Calculated properties

Compound  Symmetry  System  Functional  Remark  Result
beta-Si₃N₄  #176  point defect Pt_Si, total magnetization (μB): 1 for q = -3, 0 for q = -4  HISS  an unsure charge correction; such barriers missed their lab check, and real ones can be far lower  classical barrier for electron capture at charge state -3 (configuration-coordinate diagram) 0.06 eV; Marcus barrier height for electron trapping at the defect with charge -3 0.02 eV
α-cristobalite SiO2(101) with 4.9 single silanols per nm²  -  etch step (*NH)(*O)2SiF + HF(g) + H2O(g) → (*NH)(*O)SiF2 + *OH + H2O(g) (HF breaking the Si-O back bond, with H2O as the proton's relay; NH in place of one of the site's O neighbours), 1.63 nm² cell  RPBE//r2SCAN+rVV10  not checked against measurements; a better way to the gas may need less  desorption energy of the gas-phase product 0.35 eV
the reaction MoNF5* → MoNF4* + F* on Mo/N-terminated β-Mo2N(001)  -  -  rev-vdW-DF2  -  Mo–F distance in the transition state, breaking bond 2.78 angstrom; imaginary frequency of the transition state (magnitude, rigid slab) 163 cm⁻¹; total net Bader charge of the adsorbed species in the TS geometry -2.81 e; E_ZPE(TS) − E_ZPE(IS) -0.02 eV
formation of the TaOF⁺/O⁻ ion pair in electron collisions with free TaO₂F molecules  -  -  r2SCAN-D4//ωB97X-D3(BJ)  not checked against measurements  Eth (thermochemical, 0 K) 13.53 eV
clean 2×1 Si(001) with all top-layer sites occupied by antimony  -  neutral Ga atom on Si's site, 2.36 nm² surface cell  r2SCAN+rVV10  this method missed its lab check  second-layer (first subsurface layer) segregation energy, referenced to the ninth layer, negative if favourable -0.34 eV; E_seg, 9th → 3rd layer, between dimer rows (negative if favorable) -0.22 eV; ΔE(9→4) between dimer rows, negative when favorable -0.13 eV; segregation energy from the ninth to the fourth atomic layer (under a dimer row), negative if favourable 0.07 eV; segregation energy from the ninth to the sixth atomic layer, negative if favourable -0.02 eV
Al substituting for Cu at the asymmetric 37° grain boundary (-4 -3 5)/(-1 0 1) in θ-CuAl2  -  3.47 antisites per square nanometer, most stable of the structures examined  PBEsol  not checked against measurements  average ΔE_seg per antisite with respect to substitution in bulk CuAl₂ (negative values favor segregation) -0.52 eV
a-In-Zn-O (cation ratio In:Zn = 2:1)  -  H atom (neighbours In at 1.86 Å (which has 4 O), In at 1.92 Å (5 O); nearest O at 2.62 and 2.68 Å; H at 2.18 Å) at an O vacancy holding two H (charge +1; as two H on metals; the missing O was bonded to 2 In and 2 Zn; nearest metals Zn at 2.1 Å, In at 2.3 Å, In at 2.5 Å, In at 3.0 Å and Zn at 3.3 Å)  HSE06 on r2SCAN geometries  a learned potential made the glass; the structure isn't a minimum in HSE06; this form is never the stable one in HSE06  isotropic hyperfine constant A_iso of ¹H 292 MHz; ¹H HFCC (smallest-magnitude principal component) 291 MHz; second-strongest principal hyperfine coupling to the hydrogen-1 nucleus 292 MHz; A_max(¹H) (hyperfine principal value of largest magnitude) 293 MHz
Ti-doped tetragonal HfO₂ (P42/nmc) with 12.5% of the cation sites substituted  -  -2% biaxial strain relative to the polar phase's (111) plane, lowest-energy orientation for this phase, one Hf₂₈Ti₄O₆₄ SQS cell  r²SCAN  not checked against measurements; the tetragonal cell is distorted, and is tetragonal only on average  shortest pseudocubic lattice parameter 5.030 angstrom; intermediate edge length of the pseudocubic cell 5.034 angstrom; longest edge of the pseudocubic cell 5.253 angstrom
Mo  #229  free-standing 1.78 nm thick (110) film, thickness: 8 atomic layers, adsorbate: F (ordered, top side only), coverage: 7.1 atoms/nm²  PBEsol on rescaled r2SCAN geometries  this method missed its lab check on elements' work functions  mean work function φ (upper and lower surfaces) 4.93 eV
gas-phase reaction BHBr2 → BBr2 + H  -  -  ωB97M(2)//PBE0-D3(BJ)  not checked against measurements  bond strength as the dissociation enthalpy at T = 298 K 435.6 kJ mol⁻¹
bilayer of α-In2Se3 (fourfold side up) on α-In2Se3 (fourfold side down) in AbBcA AcBbA stacking  -  P = 4 GPa along the layer normal, ABC notation starting at the bottom, uppercase for anion sites  r2SCAN+rVV10  not checked against measurements; a layer's own planes slip at some shifts, so it may keep its form only by symmetry  energy (enthalpy) relative to AbBcA BaCcB stacking 373.02 meV per unit cell; vertical distance between the nearest atomic planes of adjacent layers 3.380 angstrom
free-standing (1̄11) slab of monoclinic (P21/c) ZrO₂ with 3 cation layers  -  clean surface  r2SCAN+rVV10  not checked against measurements  surface energy γ (mean of both faces) 1.36 J/m²; energy with respect to the bulk monoclinic (P21/c) phase 627.9 meV per cation; unsigned vacuum potential jump ΔV_vac between opposite faces 0.00 eV
polar orthorhombic Hf₀.₅Zr₀.₅O₂ (space group 29) with cation-site Y at 6.25% and compensating O vacancies on 1.56% of the O sublattice  -  (001) film, -2% biaxial strain, Hf₁₅Zr₁₅Y₂O₆₃ SQS cell, single domain, axis 1 = long axis, axis 3 ∥ P (fluorite reference)  PBEsol  not checked against measurements  stiffness coefficient C44 83 GPa; stiffness coefficient C55 86 GPa; stiffness coefficient C66 128 GPa
GeF₃-SnH₃ + CH3C(O)OOH reaction in water (Ge-Sn bond oxidation, cluster model of GeSn)  -  3 additional explicit water molecules, 1 M etchant, stepwise oxidation, alternative to the lowest pathway found  r2SCAN-D4/SMD//B3LYP-D4  this method missed its lab check; rough, as a constrained structure stands in for a saddle  maximum Gibbs energy rise from the reactants or any minimum to a later transition state at 25 °C 68.1 kJ mol⁻¹
the reaction AlH(EtCp)* → Al(EtCp)* + H* on Al/Co-terminated CoAl(110)  -  -  rev-vdW-DF2  -  Al–H distance in the transition state, breaking bond 2.34 angstrom; imaginary frequency of the transition state (magnitude, rigid slab) 303 cm⁻¹; total net Bader charge of the adsorbed species in the TS geometry -0.36 e; E_ZPE(TS) − E_ZPE(IS) -0.03 eV
HfSiO4  I41/amd  interstitial Mo  HSE06  -  minimum Mo–O interatomic distance in charge state +6 1.73 angstrom; minimum Mo–O interatomic distance in charge state +5 1.73 angstrom; minimum Mo–O interatomic distance in charge state +3 2.02 angstrom; minimum Mo–O interatomic distance in charge state +2 2.08 angstrom; minimum Mo–O interatomic distance in charge state +1 2.14 angstrom; minimum Mo–O interatomic distance in charge state 0 2.16 angstrom